DFT results

With DFT (PBE), we obtain for V2WTa3C6 in P-6 (remark: doubtful: it includes the strain energy of another functional's geometry) a ΔH_mix relative to VTaC2 (P-6) and WTaC2 (P-6) of 6.223 meV/atom.